r2SCAN+rVV10 run on C2H13NO12Se2U (space group P-1, triclinic) finished: single-crystal elastic constant C11 = 49.1 GPa, single-crystal elastic constant C12 = 15.2 GPa, single-crystal elastic constant C13 = 18.9 GPa, single-crystal elastic constant C22 = 36.1 GPa, single-crystal elastic constant C23 = 10.9 GPa, single-crystal elastic constant C33 = 78.1 GPa
r²SCAN run on intermetallic CaIrGaSn (space group C2/m, monoclinic) finished: single-crystal elastic constant C46 = 3.8 GPa
r2SCAN+rVV10 run on C13H32Br2N2O2 (space group P1) finished: single-crystal elastic constant C24 = 0.6 GPa, single-crystal elastic constant C25 = -0.4 GPa, single-crystal elastic constant C26 = -0.8 GPa, single-crystal elastic constant C34 = -1.4 GPa, single-crystal elastic constant C35 = 3.0 GPa, single-crystal elastic constant C36 = -0.5 GPa
r²SCAN run on NaBa2Cu3S5 (space group C2/m) finished: single-crystal elastic constant C11 = 81.5 GPa, single-crystal elastic constant C12 = 44.1 GPa, single-crystal elastic constant C13 = 36.8 GPa, single-crystal elastic constant C22 = 71.8 GPa, single-crystal elastic constant C23 = 39.6 GPa, single-crystal elastic constant C33 = 84.9 GPa
r2SCAN+rVV10 run on C12H8N4O14Pr2 (space group C2/c, monoclinic) finished: single-crystal elastic constant C11 = 35.5 GPa, single-crystal elastic constant C12 = 17.8 GPa, single-crystal elastic constant C13 = 14.6 GPa, single-crystal elastic constant C22 = 79.6 GPa, single-crystal elastic constant C23 = 13.7 GPa, single-crystal elastic constant C33 = 72.2 GPa
r2SCAN+rVV10 run on C12H10N4 (space group P2_1/c, monoclinic) finished: single-crystal elastic constant C11 = 16.9 GPa, single-crystal elastic constant C12 = 6.8 GPa, single-crystal elastic constant C13 = 8.0 GPa, single-crystal elastic constant C22 = 21.5 GPa, single-crystal elastic constant C23 = 16.0 GPa, single-crystal elastic constant C33 = 43.0 GPa
r2SCAN+U run on trimanganese bis(orthophosphate) (space group P2_1/c, monoclinic) finished: single-crystal elastic constant C11 = 162 GPa, single-crystal elastic constant C12 = 74.0 GPa, single-crystal elastic constant C13 = 56.2 GPa, single-crystal elastic constant C22 = 119 GPa, single-crystal elastic constant C23 = 42.8 GPa, single-crystal elastic constant C33 = 75.4 GPa
r²SCAN run on intermetallic Fe8Ni (space group I4/mmm, tetragonal) finished: single-crystal elastic constant C11 = 252 GPa, single-crystal elastic constant C12 = 154 GPa, single-crystal elastic constant C13 = 154 GPa, single-crystal elastic constant C33 = 242 GPa, single-crystal elastic constant C44 = 115 GPa, single-crystal elastic constant C66 = 127 GPa
r²SCAN run on intermetallic MgIrGa4 (space group Pmma, orthorhombic) finished: single-crystal elastic constant C11 = 177 GPa, single-crystal elastic constant C12 = 60.1 GPa, single-crystal elastic constant C13 = 67.5 GPa, single-crystal elastic constant C22 = 129 GPa, single-crystal elastic constant C23 = 83.7 GPa, single-crystal elastic constant C33 = 152 GPa
r²SCAN run on intermetallic CaAgAl2 (space group R-3m, rhombohedral) finished: single-crystal elastic constant C11 = 125 GPa, single-crystal elastic constant C12 = 39.7 GPa, single-crystal elastic constant C13 = 39.0 GPa, single-crystal elastic constant C33 = 146 GPa, single-crystal elastic constant C44 = 43.5 GPa, single-crystal elastic constant C14 = -2.8 GPa
r²SCAN run on intermetallic Hf2Zr2Al3 (space group P6/mmm, hexagonal) finished: single-crystal elastic constant C11 = 263 GPa, single-crystal elastic constant C12 = 45.1 GPa, single-crystal elastic constant C13 = 57.6 GPa, single-crystal elastic constant C33 = 224 GPa, single-crystal elastic constant C44 = 88.7 GPa
r2SCAN+rVV10 run on Ba2SeS (space group R-3m, rhombohedral) finished: single-crystal elastic constant C11 = 74.8 GPa, single-crystal elastic constant C12 = 23.7 GPa, single-crystal elastic constant C13 = 32.0 GPa, single-crystal elastic constant C33 = 66.4 GPa, single-crystal elastic constant C44 = 34.1 GPa, single-crystal elastic constant C14 = 11.8 GPa
r²SCAN run on silver bismuth copper fluoride (AgBiCu2F8) (space group I422, tetragonal) finished: single-crystal elastic constant C11 = 97.4 GPa, single-crystal elastic constant C12 = 55.5 GPa, single-crystal elastic constant C13 = 68.3 GPa, single-crystal elastic constant C33 = 149 GPa, single-crystal elastic constant C44 = 14.2 GPa, single-crystal elastic constant C66 = 28.1 GPa
r2SCAN+rVV10 run on BaSr3Te4 (space group Pm-3m) finished: single-crystal elastic constant C11 = 86.1 GPa, single-crystal elastic constant C12 = 10.1 GPa, single-crystal elastic constant C44 = 14.7 GPa
r²SCAN run on TiV4Fe5 (space group P4/mmm) finished: single-crystal elastic constant C11 = 236 GPa, single-crystal elastic constant C12 = 56.4 GPa, single-crystal elastic constant C13 = 55.7 GPa, single-crystal elastic constant C33 = 236 GPa, single-crystal elastic constant C44 = 91.9 GPa, single-crystal elastic constant C66 = 91.6 GPa
r²SCAN run on intermetallic V2NiRh (space group P4/mmm, tetragonal) finished: single-crystal elastic constant C11 = 297 GPa, single-crystal elastic constant C12 = 238 GPa, single-crystal elastic constant C13 = 175 GPa, single-crystal elastic constant C33 = 386 GPa, single-crystal elastic constant C44 = 130 GPa, single-crystal elastic constant C66 = 155 GPa